Calculated properties

A nearest-neighbor Sc_Mg–Ga_Mg pair in B1 magnesium monoxide (charge +1, spin 1/2, about C2v symmetry, nucleus: Sc with 6 O at 2.09 to 2.12 Å, part of the defect, 3.07 Å from the atom with the most spin) was studied in r2SCAN on HSE06 geometries (remark: transition-metal guests' couplings missed their lab check; this charge is never the stable one), where its Fermi contact hyperfine coupling of ⁴⁵Sc equals 1.06 MHz and its (A_∥ − a_iso)/2 for the ⁴⁵Sc nucleus equals 0.44 MHz.

Within r2SCAN on HSE06 geometries, C on O's site next to Sc on Hf's site in HfO2 (space group Pca21) (charge 0, spin 1/2, on the O site with 3 Hf at a mean 2.10 Å, about C1 symmetry, nucleus: Sc with 6 O at 2.05 to 2.31 Å and 1 C at 2.21 Å, part of the defect, 2.21 Å from the atom with the most spin) (remark: transition-metal guests' couplings missed their lab check; this charge is never the stable one; the electron may be partly the host's own) is found to have a Fermi contact hyperfine coupling of ⁴⁵Sc of -0.54 MHz and a (A_∥ − a_iso)/2 for the ⁴⁵Sc nucleus of 3.83 MHz.

A nearest-neighbor V_Ga–Sc_Ga pair in wurtzite gallium mononitride (charge -1, spin 1, about Cs symmetry, nucleus: Sc with 4 N at 1.97 to 2.16 Å, part of the defect, 4.56 Å from the atom with the most spin) was studied in PBEsol on HSE06 geometries (remark: transition-metal guests' couplings missed their lab check), where its Fermi contact hyperfine coupling of ⁴⁵Sc equals -1.19 MHz and its (A_∥ − a_iso)/2 for the ⁴⁵Sc nucleus equals 1.93 MHz.

Within hybrid DFT (HSE06), the point defect Sc_Al in α-aluminum(III) oxide (space group No. 167) (charge +1, spin 1/2, about C1 symmetry, nucleus: Sc with 6 O at 1.98 to 2.12 Å, part of the defect, 4.29 Å from the atom with the most spin) (remark: transition-metal guests' couplings missed their lab check) is found to have a Fermi contact hyperfine coupling of ⁴⁵Sc of 4.70 MHz and a (A_∥ − a_iso)/2 for the ⁴⁵Sc nucleus of 1.75 MHz.

A nearest-neighbor V_O–Sc_Hf pair in HfZrO4 (hafnium zirconate) (space group No. 7) (polar orthorhombic phase, Hf and Zr in alternate (001) planes, charge +2, spin 1/2, on the O site with 2 Hf and 1 Zr at a mean 2.11 Å, about C1 symmetry, nucleus: Sc with 6 O at 2.05 to 2.24 Å, part of the defect, 2.24 Å from the atom with the most spin) was studied in r2SCAN on HSE06 geometries (remark: transition-metal guests' couplings missed their lab check), where its Fermi contact hyperfine coupling of ⁴⁵Sc equals -10.5 MHz and its (A_∥ − a_iso)/2 for the ⁴⁵Sc nucleus equals 0.93 MHz.